Simulation summary

r2SCAN on HSE06 geometries gives the Ru interstitial (Ru(i)) in monoclinic hafnia (P21/c) (charge +3, spin 1/2, about Ci symmetry, nucleus: O with 1 Ru at 1.98 Å and 3 Hf at 2.19 to 2.22 Å, 1.98 Å from the atom with the most spin, mean of 2 alike) a CQ(¹⁷O) of -3.71 MHz and a spin density integrated over the atom's Voronoi cell of 0.072 electrons.